non-crystalline Ga-Zn oxide of metal composition Ga:Zn = 1:5, O atom (bonded to 5 Zn; 3.33 Å from the defect) at interstitial H (charge +1; as a hydroxyl; nearest metals Zn at 2.4 Å, Zn at 2.5 Å, Zn at 2.5 Å, Zn at 2.6 Å and Zn at 2.6 Å) by DFT (r2SCAN) (remark: such values missed their lab check; a learned potential made the glass) → ¹⁷O quadrupolar coupling constant C_Q 3.55 MHz, η (EFG) 0.52
wurtzite AlN (P63mc), B on Al's site next to C on N's site, charge -1, Cs symmetry, atom: the defect's B, with 1 C and 3 N as neighbours by DFT (r2SCAN) → on-site IFC along the stiffest principal axis (rest of the lattice fixed) 21.6 eV/Å², on-site IFC (intermediate axis, other atoms fixed) 12.3 eV/Å², on-site IFC (softest axis, other atoms fixed) 10.3 eV/Å²
amorphous HfO2 with 6.7 F per nm², Hf atom (bonded to 3 N and 5 C, and to F of the surface) of intact adsorbed HfCp(NMe2)3, coverage 0.84 per nm² by r²SCAN ΔSCF on r²SCAN+rVV10 geometries (remark: its lab check passed, but had no case like this; one small patch, and a learned potential made the glass; the surface is metastable, as it has a lower form; less sure for a transition metal in a compound) → Hf 4f7/2 binding energy shift relative to the substrate peak 0.19 eV, Hf 4f7/2 initial-state shift vs. the substrate line 0.43 eV, relaxation contribution to the Hf 4f7/2 chemical shift with respect to the substrate peak -0.24 eV
the aqueous cleavage of the Ge-H bond of GeH2(SiH3)-H (a cluster model of SiGe) by HF with H3O⁺, 3 further explicit waters, etchant at 1 mol/L, its parts already together, direct path with no adduct by ωB97M-V/SMD//B3LYP-D4 (remark: this method missed its lab check; the change with temperature is unreliable; ωB97M-V's barriers for Ge and SiGe are far above those from measured etch rates) → Gibbs free energy of activation ΔG‡ at 80 °C for the greatest climb from the reactants or any previously reached minimum 143.9 kJ/mol, log10 k (Eyring, per bond, k in s⁻¹, 80 °C, 1 M preassociated etchant) -8.4
single W adatom on the Ta_0.75Zr_0.25 top layer of Ta(110) by transition-state theory on PBEsol with r²SCAN+rVV10's prefactor (remark: not checked against measurements; the added element's arrangement is assumed; the prefactor is assumed, and may be tenfold off) → per-path rate constant for adatom exchange with a surface atom at 25 °C 9e-25 s⁻¹, per-path rate constant for adatom exchange with a surface atom at 100 °C 2e-17 s⁻¹, per-path rate constant for adatom exchange with a surface atom at 250 °C 4.6e-09 s⁻¹, per-path rate constant for adatom exchange with a surface atom at 400 °C 0.00020 s⁻¹
amorphous In-Ga-Zn oxide (In:Ga:Zn = 1:1:4), In atom (neighbours O at 2.03 and 2.05 Å; H at 2.30 Å; nearest metal Zn at 3.17 Å; 2.3 Å from the defect) with the most spin in its sphere at an O vacancy holding one H (charge 0; as H on metal; the missing O was bonded to 1 In and 2 Zn; nearest metals Zn at 1.8 Å, Zn at 1.9 Å, In at 2.5 Å, Zn at 2.8 Å and In at 3.0 Å) by HSE06 on r²SCAN geometries (remark: a learned potential made the glass; this form is never the stable one in HSE06) → s contribution to the local spin moment in the PAW sphere 0.217 electrons, p-orbital spin population in the atom's PAW sphere 0.090 electrons, d-projected spin population within the atomic PAW sphere 0.003 electrons
YAl3N4 (Cm), Rh(Al) center, an ordered alloy, on the 2a site with 4 N neighbours at a mean 1.95 Å by hybrid DFT (HSE06) → highest stable charge state 2 e, lowest charge state that is stable -2 e
dissociation of adsorbed CHNH2 into adsorbed CNH2 and H on Mo/Si-terminated tetragonal MoSi2(110) by rev-vdW-DF2 → stretched C-H bond length in the TS geometry (bond breaking) 1.48 angstrom, magnitude of the TS imaginary frequency with the slab atoms held fixed 892 1/cm, total net Bader charge of the adsorbed species in the TS geometry -1.52 e, ΔZPE‡ (forward) -0.15 eV
fourth TS on the aqueous pathway for HF2⁻-induced Ta–O bond cleavage in the TaO(OH)2–OTaO(OH)2 cluster representing Ta2O5, 4 further explicit waters, etchant at 1 mol/L, a path on which the metal first binds the new group; at this point: Ta-O breaks by ωB97M-V/SMD//B3LYP-D4 → Wiberg bond order (WBO) of the tantalum–oxygen bond to the leaving group 0.04, central Ta atomic charge (IAO) 1.99 e, net atomic charge of the leaving O from IAO population analysis -0.79 e
amorphous phase of Al2SiO5, one H2O molecule, at one cell's bottleneck, in a ring of 5 Al, 3 Si and 8 O atoms, centred 1.45 Å from the nearest atom of the undisturbed glass, closest contact H to O 1.65 Å by r²SCAN+rVV10 (remark: a learned potential made the glass; bonds of the glass change; for the intact gas, which may also react with the glass; one of the path's saddles is unconfirmed, so the barrier may be too low; a lower path may be missing) → hop distance over the barrier 2.1 angstrom, largest net host-atom displacement for the hop across the barrier 1.5 angstrom, diffusion barrier of that individual hop from its less stable site, with coarser settings 0.56 eV, migration energy E_m for that individual jump from its deeper side, computed with coarser settings 1.09 eV
RuAl (Pm-3m), atomic chlorine adsorbed on the (110) surface, unreconstructed, with the step along [1-11], on the vicinal (5 4 -1) surface with terraces 10.9 Å wide, one Cl per 10.3 Å of step, with Cl in the terrace's middle, bonded to 1 Al of the terrace by DFT-PBEsol (remark: not checked against measurements; on a coarse k-mesh; may be a saddle) → relative energy ΔE with respect to the preferred site in the middle of the terrace 0.79 eV
surface formed by adsorbing HBr on bare Cu2O(111) at an areal density of 7.3 nm⁻², reaction HBr(g) → HBr(surface, split or whole), 1.24 nm² cell by RPBE//r²SCAN+rVV10 (remark: not checked against measurements; a rebuilt layer, which a real surface needn't reach) → mean reaction energy between zero coverage and this coverage -1.08 eV, mean energy change of the reaction on going from 4.8 nm⁻² to this coverage -0.51 eV
the reaction Al(CH3CH(CH2)CH3)3* → Al(CH3CH(CH2)CH3)2* + CH3CH(CH2)CH3* on Al/Sc-terminated Al3Sc(111) precovered with 6.9 Cl per nm², 2.03 nm² cell by harmonic transition-state theory on r²SCAN+rVV10//rev-vdW-DF2 (remark: the same calculation in rev-vdW-DF2 missed its lab check on clean surfaces' barriers; the layer rearranges into a higher form than its reference, and a lower one may exist; any barrier to entering the layer is left out; may be too fast, as any rise to the separated fragments isn't counted) → log₁₀ of the reaction probability per gas-surface collision at 300 °C, without blocking by the layer -7.1
SiH2Cl2 adsorbed on Ni/Si-terminated NiSi(111) precovered with 1.3 iPr-amd per nm², 1.54 nm² cell, iPr-amd: N,N'-diisopropylacetamidinate by r²SCAN+rVV10//rev-vdW-DF2 (remark: the same calculation in rev-vdW-DF2 missed its lab check on clean surfaces; the clean surface's cell may differ in width) → weakening of adsorption relative to the clean surface (positive if weaker) -0.13 eV
dissociation of adsorbed CH3C(CH2)(CH3)N into adsorbed CH3C(CH2)CH3 and N on B-precovered Mo(110) (23.2 B atoms per nm²), 1.12 nm² cell by harmonic transition-state theory on RPBE//rev-vdW-DF2 → log10 of the forward rate constant in s⁻¹ at 200 °C 2.1, log10 of the forward rate constant in s⁻¹ at 300 °C 4.2, log10 of the forward rate constant in s⁻¹ at 400 °C 5.6, log10 k_b (s⁻¹ per site, unit coverages) at 300 °C 2.1
Ir(acac)(CO)2* = Ir(CO)2* + acac* on Ir(211) (Al precoverage 4.4 nm⁻²), 1.82 nm² cell, acac: acetylacetonate by harmonic transition-state theory on r²SCAN+rVV10//rev-vdW-DF2 (remark: the same calculation in rev-vdW-DF2 missed its lab check on clean surfaces' barriers; no saddle, as the path falls straight to the products; may be too fast, as any rise to the separated fragments isn't counted) → log10 γ at 300 °C, γ = reaction probability per gas-surface collision 0.0